Simulation summary

| Compound | Case | Theory | Remark | Result |
|---|---|---|---|---|
| bare Ru(0001) | C atom (bonded to 3 H and N; one of 4 alike) of intact adsorbed SiMe2(NMe2)2, coverage 0.99 per nm² | PBEsol ΔSCF on r2SCAN+rVV10 geometries | not checked against measurements | C 1s CLS (reference: C bonded to 3 H and N in gaseous BDMADMS, adsorbate-free surface WF added) -0.23 eV |
| bare monoclinic HfO2(-111) | C atom (bonded to H and 2 C; one of 4 alike) of intact adsorbed MgCp2, coverage 0.76 per nm² | PBEsol ΔSCF on r2SCAN+rVV10 geometries | not checked against measurements; partly dissociated, with a bond stretched by over 18% | C 1s core-level shift with respect to C bound to H, 2 C and Mg in gas-phase magnesocene -0.84 eV |
| F- and NH-terminated amorphous Si3N4 (4.3 and 4.3 per nm², respectively) | C atom (bonded to 3 H and Al; one of 2 alike) of intact adsorbed AlMe2Cl, areal coverage of 0.86 per square nanometer | HSE06 ΔSCF on r2SCAN+rVV10 geometries | not checked against measurements; one small patch, and a learned potential made the glass; the surface is metastable, as it has a lower form | C 1s core-level shift (CLS) referenced to C coordinated by 3 H and Al in the free AlMe2Cl molecule -2.20 eV |
| bare α-Al2O3(0001) | C atom (in CO; bonded to O, and to Al of the surface) of the adsorbed product of the step CCTBA → CO* + C11H10Co2O5* (CCTBA dissociates at its Co-C bond), coverage 0.73 per nm² | HSE06 ΔSCF on r2SCAN+rVV10 geometries | not checked against measurements; the product may have lower forms; less sure, as electrons probably drifted into a level that the hole pulls down; functionals disagree widely | core-level C 1s binding-energy shift (relative to C bonded to O and Co in gaseous CCTBA, a mean over 6 such atoms) 0.69 eV |